formula & system & theory & remark & C_Q (e²qQ/h) of ¹¹⁵In [MHz] \\
\hline
a-InGaZnO₄ (cooling rate 270 K/ps) & In atom (bonded to 6 O; 3.83 Å from the defect) at an O vacancy holding one H (charge -1; as H on metal; the missing O was bonded to 1 In, 1 Ga and 2 Zn; nearest metals Zn at 1.7 Å, Zn at 1.8 Å, Ga at 1.8 Å, In at 2.6 Å and Zn at 3.3 Å) & HSE06 on r2SCAN geometries & such values missed their lab check, which had only other elements; a learned potential made the glass; it may ionize in a larger cell; metals trap two of the electrons, and in HSE06 such forms are almost never as stable as charge +1 & -197 \\